Computed values

When the reaction Hf* + 4 F* + DME(g) → Hf vacancy + HfF4(DME)(g) (DME = 1,2-dimethoxyethane) at a top Hf atom (originally bonded to 6 F; already out on the surface, 6.3 Å from its lattice site) on fluorinated ($\bar{1}$11) facet of m-HfO$_{2}$ carrying 18.3 F per square nanometre (1.31 nm² supercell with the surface rebuilt) is calculated with ωB97M-V//r2SCAN+rVV10 (remark: not checked against measurements; the surface has many rebuilt forms, and lower ones may exist; the surface is metastable, as it has a lower form), the overall reaction energy per atom removed is 1.07 eV.

When the reaction Al* + 3 F* + PEt3(g) → Al vacancy + AlF3(PEt3)(g) at a top Al atom (originally bonded to 3 F and 3 O) on fluorinated α-Al$_{2}$O$_{3}$(0001) with 10.2 F/nm² (1.37 nm² supercell with the surface rebuilt) is calculated with r2SCAN+rVV10 (remark: not checked against measurements; the surface has many rebuilt forms, and lower ones may exist), the overall reaction energy per atom removed is 3.01 eV.

When the reaction Al* + 3 F* + Zn(C2H5)2(g) → Al vacancy + AlF2(C2H5)(g) + ZnF(C2H5)(g) at a top Al atom (originally bonded to 6 F) on α-AlF$_{3}$(01$\bar{1}$2), six-coordinated site (cell area 1.92 nm²) is calculated with ωB97M-V//r2SCAN+rVV10 (remark: r2SCAN+rVV10 missed its lab check on which materials etch), the overall reaction energy per atom removed is 6.06 eV.

We ran r2SCAN+rVV10 on the etch reaction GaF3(s) + CF3COOH(g) → GaF2(CF3COO)(g) + HF(g) of solid GaF$_{3}$ in R-3c and found that its overall reaction energy per atom removed is 2.58 eV.

We ran rev-vdW-DF2//r2SCAN+rVV10 on the etch reaction CuCl(s) + 2 pyridine(g) → CuCl(py)2(g) (py = pyridine) of solid CuCl in F-43m (remark: only r2SCAN+rVV10 has a lab check's verdict) and found that its overall reaction energy per atom removed is -0.20 eV.

We ran r2SCAN+rVV10 on the reaction Ni* + 2 HCl(g) + PMe3(g) → NiCl2(PMe3)(g) + H2(g) at the added Ni atom (originally bonded to 3 Ni) on Ni(111) with a single adatom (cell area 1.30 nm²) (remark: not checked against measurements; a structure isn't fully relaxed; another spin state is close in energy) and found that its overall reaction energy per atom removed is -1.94 eV.

When the reaction Zr* + 4 F* + 2 N2H4(g) → ZrF4(N2H4)2(g) at the added Zr atom (originally bonded to 6 F) on β-ZrF$_{4}$(100) plus one ZrF$_{4}$ formula unit (cell area 1.54 nm²) is calculated with RPBE//r2SCAN+rVV10 (remark: not checked against measurements), the overall reaction energy per atom removed is -1.43 eV.

We ran ωB97M-V//r2SCAN+rVV10 on the reaction Hf* + 4 F* + 3 C2H6(g) → Hf vacancy + HfF(C2H5)3(g) + 3 HF(g) at a top Hf atom (originally bonded to 6 F) on amorphous form of HfOF$_{2}$ (cell area 1.39 nm²) (remark: r2SCAN+rVV10 missed its lab check on which materials etch; one site of one small amorphous model) and found that its overall reaction energy per atom removed is 10.38 eV.

We ran r2SCAN+rVV10 on the reaction Cd* + 2 F* + 2 HI(g) → Cd vacancy + CdI2(g) + 2 HF(g) at a top Cd atom (originally bonded to 7 F) on CdF$_{2}$(111) facet (cell area 1.50 nm²) (remark: this method missed its lab check on which materials etch) and found that its overall reaction energy per atom removed is 2.28 eV.

We ran HSE06-D3(BJ)//r2SCAN+rVV10 on the etch reaction PdCl2(s) + DME(g) → PdCl2(DME)(g) (DME = 1,2-dimethoxyethane) of solid PdCl$_{2}$ in Pnnm (remark: only r2SCAN+rVV10 has a lab check's verdict) and found that its overall reaction energy per atom removed is 1.18 eV.

When the etch reaction CaF2(s) + HI(g) → CaFI(g) + HF(g) of bulk CaF2 in Fm-3m is calculated with ωB97M-V//r2SCAN+rVV10 (remark: only r2SCAN+rVV10 has a lab check's verdict), the overall reaction energy per atom removed is 4.16 eV.

We ran RPBE//r2SCAN+rVV10 on the reaction La* + 3 Cl* + 3 C2H6(g) → La vacancy + La(C2H5)3(g) + 3 HCl(g) at a top La atom (originally bonded to 8 Cl) on LaCl$_{3}$(10$\bar{1}$0) facet (cell area 1.96 nm²) (remark: r2SCAN+rVV10 missed its lab check on which materials etch) and found that its overall reaction energy per atom removed is 10.35 eV.

We ran r2SCAN+rVV10 on the reaction Hf* + 4 F* + 3 C2H6(g) → Hf vacancy + HfF(C2H5)3(g) + 3 HF(g) at a top Hf atom (originally bonded to 6 F) on HfF4(-111) (1.78 nm² cell) (remark: this method missed its lab check on which materials etch) and found that its overall reaction energy per atom removed is 10.43 eV.

When the reaction Hf* + 4 F* + 4 Ga(NMe2)3(g) → Hf vacancy + Hf(NMe2)4(g) + 4 GaF(NMe2)2(g) at a top Hf atom (originally bonded to 6 F) on amorphous form of HfF$_{4}$ (cell area 1.39 nm²) is calculated with RPBE//r2SCAN+rVV10 (remark: r2SCAN+rVV10 missed its lab check on which materials etch; one site of one small amorphous model), the overall reaction energy per atom removed is 2.28 eV.

When the reaction Fe* + 3 F* + SiCl4(g) → Fe vacancy + FeF2Cl(g) + SiFCl3(g) at a top Fe atom (originally bonded to 5 F) on 5-coordinated surface site of FeF$_{3}$ (01$\bar{1}$2) (cell area 1.33 nm²) is calculated with RPBE//r2SCAN+rVV10 (remark: r2SCAN+rVV10 missed its lab check on which materials etch), the overall reaction energy per atom removed is 1.78 eV.

We ran HSE06-D3(BJ)//r2SCAN+rVV10 on the etch reaction MgF2(s) + 2 CF3COOH(g) → Mg(CF3COO)2(g) + 2 HF(g) of solid MgF$_{2}$ in P42/mnm (remark: only r2SCAN+rVV10 has a lab check's verdict) and found that its overall reaction energy per atom removed is 3.28 eV.